Crystal  Space group  System  Functional  Result
Ga2TeSe  P63mc, #186  atomically thin sheet, 1 layer  PBE+D3(BJ)  ⟨dNN⟩ 2.519 Å; out-of-plane distance between the outermost atoms 4.919 Å; lattice parameter along the a axis 3.933 Å
PbGeSSe  Pmn21, #31  (100) facet, 4.0 Å film  DFT-PBEsol  ⟨dNN⟩ 2.640 Å; extent of the slab's atomic coordinates along the surface normal 2.240 Å; smallest interatomic separation 2.600 Å
AlGaIn2Sb4  P3m1, #156  (11-20) facet, 8.9 Å film  DFT-PBEsol  ⟨dNN⟩ 2.699 Å; extent of the slab's atomic coordinates along the surface normal 7.562 Å; smallest interatomic separation 2.615 Å
lithium bismuthate  R-3c, #167  (11-20) facet, 5.5 Å film  DFT-PBE  ⟨dNN⟩ 2.001 Å; extent of the slab's atomic coordinates along the surface normal 4.735 Å; smallest interatomic separation 1.935 Å
VTaO5  P21/m, #11  (010) facet, 3.7 Å film  DFT (r2SCAN)  ⟨dNN⟩ 1.749 Å; extent of the slab's atomic coordinates along the surface normal 2.190 Å; smallest interatomic separation 1.609 Å
AuCsBr3 perovskite  I4/mmm, #139  (100) facet, 4.0 Å film  DFT-PBE  ⟨dNN⟩ 2.718 Å; extent of the slab's atomic coordinates along the surface normal 3.491 Å; smallest interatomic separation 2.409 Å
hafnium oxysulfide  P213, #198  (001) facet, 5.6 Å film  DFT-PBEsol  ⟨dNN⟩ 2.099 Å; extent of the slab's atomic coordinates along the surface normal 4.280 Å; smallest interatomic separation 1.903 Å
pyrite-type ZnSe2  Pa-3  (110) surface, 6.6 Å film  DFT-PBEsol  ⟨dNN⟩ 2.434 Å; extent of the slab's atomic coordinates along the surface normal 6.384 Å; smallest interatomic separation 2.401 Å